{"compound": "(Se4)(SO3F)2", "space_group": "C2/m", "method": "G0W0 from r²SCAN", "calculated excess of the least direct gap over the band gap by G0W0, before the exciton [eV]": 0.00}
{"compound": "Lu2O3", "space_group": "Pbcn", "method": "G0W0 from r²SCAN", "calculated excess of the least direct gap over the band gap by G0W0, before the exciton [eV]": 0.14}
{"compound": "Hg5S4O14", "space_group": "C2", "method": "G0W0 from r²SCAN", "calculated excess of the least direct gap over the band gap by G0W0, before the exciton [eV]": 0.08}
{"compound": "CaGeSe2", "space_group": "Pm", "method": "G0W0 from r²SCAN", "calculated excess of the least direct gap over the band gap by G0W0, before the exciton [eV]": 0.00}
{"compound": "GeIrSe", "space_group": "P21/c", "method": "G0W0 from r²SCAN", "calculated excess of the least direct gap over the band gap by G0W0, before the exciton [eV]": 0.29}
{"compound": "KAcS2", "space_group": "R-3m", "method": "G0W0 from r²SCAN", "calculated excess of the least direct gap over the band gap by G0W0, before the exciton [eV]": 0.13}
{"compound": "GeSe2S8O18F6", "space_group": "P-1", "method": "G0W0 from r²SCAN", "calculated excess of the least direct gap over the band gap by G0W0, before the exciton [eV]": 0.00}
{"compound": "LaGaN2", "space_group": "P3121", "method": "G0W0 from r²SCAN", "calculated excess of the least direct gap over the band gap by G0W0, before the exciton [eV]": 0.23}
{"compound": "SnGeS2", "space_group": "Pmn21", "method": "G0W0 from r²SCAN", "calculated excess of the least direct gap over the band gap by G0W0, before the exciton [eV]": 0.40}
{"compound": "ordered Cd0.5Zn0.5Se", "space_group": "P-4m2", "method": "G0W0 from r²SCAN", "calculated excess of the least direct gap over the band gap by G0W0, before the exciton [eV]": 0.00}
{"compound": "C12H11BNF3", "space_group": "P1", "method": "G0W0 from r²SCAN", "calculated excess of the least direct gap over the band gap by G0W0, before the exciton [eV]": 0.00}
{"compound": "wurtzite aluminum monophosphide", "space_group": "P63mc", "method": "G0W0 from r²SCAN", "calculated excess of the least direct gap over the band gap by G0W0, before the exciton [eV]": 0.55}
{"compound": "germanium(IV) selenide", "space_group": "I-42d", "method": "G0W0 from r²SCAN", "calculated excess of the least direct gap over the band gap by G0W0, before the exciton [eV]": 0.06}
{"compound": "Ca2Hf5O12", "space_group": "P-1", "method": "G0W0 from r²SCAN", "calculated excess of the least direct gap over the band gap by G0W0, before the exciton [eV]": 0.21}
{"compound": "Si3O6S", "space_group": "Cm", "method": "G0W0 from r²SCAN", "calculated excess of the least direct gap over the band gap by G0W0, before the exciton [eV]": 0.00}
{"compound": "(S4)(S6)(As4O6)2", "space_group": "Cm", "method": "G0W0 from r²SCAN", "calculated excess of the least direct gap over the band gap by G0W0, before the exciton [eV]": 0.00}